Calculated properties

At the r²SCAN+U level, Co2Na7O6 (space group Cc, monoclinic) shows an avg. Bader charge (Na) of 0.85 e, an avg. Bader charge (Co) of 1.17 e and an avg. Bader charge (O) of -1.39 e.
At the r2SCAN meta-GGA level, Ge4HfY (space group Amm2, orthorhombic) shows an avg. Bader charge (Y) of 1.61 e, an avg. Bader charge (Hf) of 1.54 e and an avg. Bader charge (Ge) of -0.79 e.